Q: What does DFT-PBEsol give for an uncharged 180° domain wall in the SnS-prototype PbGeS₂ monolayer with germanium and sulfur above and lead and sulfur below (inter-row starting position, two domain walls per 10 cells) (remark: not checked against measurements; the wall may be at a saddle, and functionals differ widely)?
A: The domain wall formation energy (< 0 when stripe domains are lower in energy) is 42.06 meV/Å, the DW thickness via the steepest gradient between neighbouring rows is 3.8 Å and the maximum polar displacement within a domain as a fraction of the single-domain value is 1.01.

Q: What does r2SCAN+rVV10 give for an uncharged 180° domain wall in the SnS-prototype PbGeTe₂ monolayer with germanium and tellurium above and lead and tellurium below (inter-row starting position, two domain walls per 10 cells) (remark: not checked against measurements; the wall may be at a saddle, and functionals differ widely)?
A: The domain wall formation energy (< 0 when stripe domains are lower in energy) is 51.88 meV/Å, the DW thickness via the steepest gradient between neighbouring rows is 3.7 Å and the maximum polar displacement within a domain as a fraction of the single-domain value is 1.1.

Q: What does r2SCAN+rVV10 give for an uncharged 180° domain wall in a CuInP2S6-type monolayer of CuYP2Se6 (started between two rows of mobile ions, two walls per 2 cells) (remark: not checked against measurements; the wall may be at a saddle, and functionals differ widely)?
A: The domain wall formation energy (< 0 when stripe domains are lower in energy) is -4.17 meV/Å and the maximum polar displacement within a domain as a fraction of the single-domain value is 1.04.

Task: estimate the r2SCAN+rVV10 result for an uncharged 180° domain wall in an NbOI2-type monolayer of NbOClI (Cl above, I below) (started between two pairs of chains, two walls per 4 cells) (remark: not checked against measurements; the wall may be at a saddle, and functionals differ widely).
Answer: domain wall formation energy (< 0 when stripe domains are lower in energy) 0.02 meV/Å, DW thickness via the steepest gradient between neighbouring rows 4.2 Å and maximum polar displacement within a domain as a fraction of the single-domain value 1

Task: estimate the r2SCAN+rVV10 result for an uncharged 180° domain wall in an SnS-type monolayer of Pb2STe (Pb and S above, Pb and Te below) (wall seeded at an upper-metal atomic row, 2 walls per 10 cells) (remark: not checked against measurements; the wall may be at a saddle, and functionals differ widely).
Answer: domain wall formation energy (< 0 when stripe domains are lower in energy) 22.72 meV/Å, DW thickness via the steepest gradient between neighbouring rows 7.9 Å and maximum polar displacement within a domain as a fraction of the single-domain value 1.08